Simulation summary

- ScV₆Sn₆ (P6/mmm): DFT-r2SCAN resistivity times mean free path along worst axis 45.8 ×10⁻¹⁶ Ω m²
- Y4GeTe3 (Cmmm): r2SCAN+rVV10 reflectance (450 nm) 27 %, reflectance (550 nm) 31 %, reflectance (633 nm) 30 %, reflectance (650 nm) 30 %
- Rh₅CuZn₆ (Immm): DFT-r2SCAN mean Bader basin volume (Rh) 16.3 Å³, mean Bader basin volume (Cu) 12.2 Å³, mean Bader basin volume (Zn) 10.7 Å³
- Ba₂Pt₂Sn (C2/c): DFT-r2SCAN states at Fermi level with spin-orbit coupling 0.61 per eV per atom
- C₃H₇ClFN (P2₁/c): r2SCAN+rVV10 elastic constant (C46) 1.3 GPa
- V₄AuInC₂ (P6̄m2): DFT-r2SCAN volume 12.8 Å³ per atom
- ordered CaI₀.₅Br₁.₅ (P3̄m1): r2SCAN+rVV10 field gradient Vzz (I) 1.13 ×10²¹ V/m², field gradient's asymmetry (I) 0.00, quadrupole coupling size (I) 18.8 MHz, highest NQR line (I) 5.64 MHz, field gradient Vzz (Br) -3.08 ×10²¹ V/m², field gradient's asymmetry (Br) 0.49
- ordered TiGe₀.₅Si₁.₅ (C222₁): DFT-r2SCAN elastic constant (C11) 306 GPa, elastic constant (C12) 22.7 GPa, elastic constant (C13) 90.0 GPa, elastic constant (C22) 304 GPa, elastic constant (C23) 30.2 GPa, elastic constant (C33) 398 GPa